Simulation summary

crystal & symmetry & case & method & remark & result \\
\hline
tetragonal strontium titanate & I4/mcm & free holes & r2SCAN + spin-orbit coupling & - & thermopower S with 1e+18 carriers/cm³ at 600 K 808 μV K⁻¹; thermopower S with 1e+19 carriers/cm³ at 600 K 610 μV K⁻¹; thermopower S with 1e+20 carriers/cm³ at 600 K 412 μV K⁻¹; thermopower S with 1e+21 carriers/cm³ at 600 K 220 μV K⁻¹ \\
MgPtAu2O4 & P2/m & - & HSE06 + spin-orbit coupling & - & 600 K intrinsic carrier concentration 4e+16 cm^-3; 900 K intrinsic carrier concentration 9.5e+17 cm^-3 \\
silver indium tungstate & P2/c & free holes & HSE06 + spin-orbit coupling & The holes are so heavy that they may hop rather than move in bands, which the calculation assumes & peak τ-scaled power factor σS²/τ at room temperature 7.2 ×10¹⁰ W/(m K² s); peak τ-scaled power factor σS²/τ at 600 K 8.0 ×10¹⁰ W/(m K² s); peak τ-scaled power factor σS²/τ at 900 K 7.6 ×10¹⁰ W/(m K² s) \\
NaCl-type sodium iodide & - & electrons as charge carriers & r2SCAN + spin-orbit coupling & - & thermopower S with 1e+18 carriers/cm³ at 600 K -420 μV K⁻¹; thermopower S with 1e+19 carriers/cm³ at 600 K -229 μV K⁻¹; thermopower S with 1e+20 carriers/cm³ at 600 K -79 μV K⁻¹ \\